Computed values

r2SCAN meta-GGA predicts that Ba3Ti2SnO9 [Cmmm] (+2.25% shear strain between [010] and [100]) has a mean nearest-neighbour (NN) spacing of 2.153 angstrom, a min. O–1NN distance of 1.948 angstrom and a maximum distance from O to its first-shell neighbors of 2.104 angstrom. GGA-PBE gives ordered Ge0.375Si0.625 [P3m1] (remark: doubtful: the gap is so narrow that the bands may be inverted) an effective mass of electrons of 0.31 m_e. PET-OMat-S (machine-learned potential) gives InGaAlP3 [P3m1] a C44 of 35.89 GPa, a ν_VRH of 0.262, an empirical-model Hv of 6.067 GPa, an isotropic aggregate VP of 5.784 km s⁻¹, a polycrystalline transverse sound velocity of 3.286 km s⁻¹ and a ΘD (elastic) of 384.4 K. PET-MAD-S 1.6 (machine-learned potential) gives TaNb2N3 [R32] (-2% biaxial strain in the (0001) plane) a cell volume per atom of 10.5 Å^3/atom.